1. InS$_2$SiTe, 2D slab: r²SCAN (remark: doubtful: the cell and its end members may not have kept one structure) energy of mixing from InSiTe3 and InSiS3 as such sheets 11.94 meV/atom
2. ordered InSiTe$_{0.5}$S$_{2.5}$, 2D slab: vdW-DF3-opt2 (remark: doubtful: it includes the strain energy of another functional's geometry) energy of mixing from InSiTe3 and InSiS3 as such sheets 12.09 meV/atom